Computed values

formula & symmetry & system & theory & remark & conduction-band effective mass [m0] \\
\hline
monoclinic Al$_{6}$N$_{5}$P & #8 & - & GGA-PBEsol & - & 0.27 \\
tetragonal YBi$_{2}$O$_{4}$Cl & #123 & +1.5% [001] uniaxial strain & GGA-PBEsol & - & 0.24 \\
ZrOS & P213 & +1.5% biaxial strain in the (001) plane & PW91 & - & 0.96 \\
monoclinic ScAlNb$_{2}$O$_{8}$ & #8 & at the lattice parameters of LuAlNb$_{2}$O$_{8}$ & rSCAN & - & 1.24 \\
BiNaCs2F6 & Fm-3m & - & AM05 & - & 1.28 \\
orthorhombic ordered Hf$_{0.75}$Zr$_{0.25}$O$_{2}$ & #65 & P = 5 GPa & GGA-PBEsol & doubtful & 0.86 \\
SnGeC14 & P-4m2 & - & GGA-PBEsol & - & 0.41 \\
rhombohedral BaSc$_{2}$HfO$_{6}$ & #155 & - & GGA-PBEsol & - & 0.50 \\